First-principles data

rev-vdW-DF2 predicts that 1T-tantalum(IV) selenide (ε_biaxial = -2.25%, strain plane (0001)) has a density of states within about 0.4 eV of the Fermi level of 0.455 states/eV per atom.
MS2 predicts that Ti-site Pb (next to 6 Si, 2 Ti and 4 W) in MoWTi2Si4 (space group No. 25) (1 out of 8) has a density of states within about 0.4 eV of the Fermi level of 0.472 states/eV per atom.
GGA-PBEsol gives Pt-site Ir in Ni4Pd2PtMn (space group No. 99) (1 out of 4) a density of states within about 0.4 eV of the Fermi level of 1.371 states/eV per atom, a spin polarisation near the Fermi level of -17.95 %, a net spin moment of the cell of 24.61 μB and a largest spin moment on one atom of 3.268 μB.
LAK gives WTaO4 (space group No. 113) a density of states within about 0.4 eV of the Fermi level of 0.338 states/eV per atom.
AM05 predicts that O-site F (site 3 of 5) in HfNb3O8 (space group No. 71) (1 out of 16) has a density of states within about 0.4 eV of the Fermi level of 0.310 states/eV per atom.
r²SCAN predicts that vanadium-site Hf in NbTaVC3 (space group No. 156) (1 out of 4) has a density of states within about 0.4 eV of the Fermi level of 0.373 states/eV per atom.
revPBE gives Sn2CdCuO6 (space group No. 146) a density of states within about 0.4 eV of the Fermi level of 0.265 states/eV per atom, a spin polarisation near the Fermi level of -85.95 % and a largest spin moment on one atom of 0.642 μB.
rVV10 predicts that a neutral S antisite on the Mo site (site 1 of 2) in MoSnS2Se2 (space group No. 156) (36-site supercell) has a density of states within about 0.4 eV of the Fermi level of 0.366 states/eV per atom.
r²SCAN gives P substituting for Si (next to 1 Ge and 3 Sn) in Sn2GeSi (space group P3m1) (1 in 8) a density of states within about 0.4 eV of the Fermi level of 0.160 states/eV per atom.
GGA-PBEsol predicts that a neutral Sb vacancy in Zn2SrSb2 (space group No. 164) (30-site supercell) has a density of states within about 0.4 eV of the Fermi level of 0.142 states/eV per atom.
SCAN predicts that As substituting for Sb (next to 1 Al and 3 Ga) in Ga2AlPSb2 (space group P3m1) (1 in 8) has a density of states within about 0.4 eV of the Fermi level of 0.043 states/eV per atom.
GGA-PBEsol gives Ni5Te8 (space group No. 164) a density of states within about 0.4 eV of the Fermi level of 0.605 states/eV per atom.
GGA-PBE gives Fe-site Cr in Ni2Fe (space group No. 139) (1 out of 9) (remark: doubtful) a density of states within about 0.4 eV of the Fermi level of 1.022 states/eV per atom, a spin polarisation near the Fermi level of -45.43 %, a net spin moment of the cell of 27.87 μB and a largest spin moment on one atom of 2.620 μB.
GGA-PBE gives GaInNAs (space group No. 25) a density of states within about 0.4 eV of the Fermi level of 0.248 states/eV per atom.
GGA-PBEsol gives P-site Si in Nb2AsP (space group No. 44) (20% Si substitution) (remark: doubtful) a density of states within about 0.4 eV of the Fermi level of 0.341 states/eV per atom.
GGA-PBEsol predicts that Ru-site Co in Al2Ru2LaB (space group No. 123) (1 out of 8) has a density of states within about 0.4 eV of the Fermi level of 0.426 states/eV per atom.
GGA-PBEsol predicts that Sn-site Sb (site 1 of 2) in ε-Sn2Au (1 out of 16) (remark: doubtful: the average over energy may be far from the value at the Fermi level itself, and can even change the other way) has a density of states within about 0.4 eV of the Fermi level of 0.348 states/eV per atom.
r²SCAN predicts that Co-site Cu (next to 4 Fe and 8 Ni) in Ni5Co4Fe2Mn (space group No. 47) (25% Cu substitution) has a density of states within about 0.4 eV of the Fermi level of 0.667 states/eV per atom, a spin polarisation near the Fermi level of -51.39 %, a net spin moment of the cell of 17.8 μB and a largest spin moment on one atom of 3.263 μB.
r²SCAN gives a neutral Cu antisite on the Al site in Al2CuCo (space group No. 123) (32-site supercell) a density of states within about 0.4 eV of the Fermi level of 0.339 states/eV per atom, a spin polarisation near the Fermi level of -6.67 %, a net spin moment of the cell of 5.351 μB and a largest spin moment on one atom of 0.850 μB.
GGA-PBE gives Zr3MgSi4 (space group No. 44) a density of states within about 0.4 eV of the Fermi level of 0.377 states/eV per atom.
r²SCAN gives C-site B in α-lanthanum carbide (1 out of 16) a density of states within about 0.4 eV of the Fermi level of 0.308 states/eV per atom.
AM05 predicts that CrTiB4 (space group No. 191) has a density of states within about 0.4 eV of the Fermi level of 0.518 states/eV per atom, a spin polarisation near the Fermi level of 23.95 % and a largest spin moment on one atom of 0.597 μB.
GGA-PBE gives ZrTiSi2 (space group Pmn21) a density of states within about 0.4 eV of the Fermi level of 0.359 states/eV per atom.
GGA-PBEsol predicts that a neutral Zr antisite on the Co site (site 1 of 2) in G-phase Al16Co7Zr6 (29-site supercell) has a density of states within about 0.4 eV of the Fermi level of 0.803 states/eV per atom, a spin polarisation near the Fermi level of -3.27 % and a largest spin moment on one atom of 0.067 μB.
GGA-PBE gives As-site Ge (8-fold site) in ZrZn4P2As2 (space group No. 123) (25% Ge substitution) a density of states within about 0.4 eV of the Fermi level of 0.218 states/eV per atom.
GGA-PBE gives Si-site Ni (next to 3 Cr, 5 Ge and 2 W) in CrWGe2Si2 (space group No. 38) (1 out of 12) a density of states within about 0.4 eV of the Fermi level of 0.413 states/eV per atom, a spin polarisation near the Fermi level of -6.81 % and a largest spin moment on one atom of 0.204 μB.
r²SCAN gives Co-site Al in Ni2CoS4 (space group No. 70) (1 out of 4) a density of states within about 0.4 eV of the Fermi level of 0.527 states/eV per atom.
LDA predicts that a neutral Te vacancy (next to 3 Ge) in GeSc2Se2Te2 (space group No. 160) (28-site supercell) has a density of states within about 0.4 eV of the Fermi level of 0.285 states/eV per atom.
GGA-PBEsol predicts that P-site Ge (site 1 of 4) in Sn3PtP2 (space group No. 1) (25% Ge substitution) has a density of states within about 0.4 eV of the Fermi level of 0.298 states/eV per atom.
RPBE predicts that hexagonal pentatitanium trisilicide has a density of states within about 0.4 eV of the Fermi level of 0.681 states/eV per atom.
GGA-PBEsol predicts that Ti-site Nb in Ga2TiHfAs2 (space group No. 5) (1 out of 6) has a density of states within about 0.4 eV of the Fermi level of 0.309 states/eV per atom.
PBE+D3(BJ) predicts that a neutral S vacancy (next to 3 Ti) in TiMoS4 (space group P-6m2) (24-atom cell) (remark: doubtful) has a density of states within about 0.4 eV of the Fermi level of 0.264 states/eV per atom.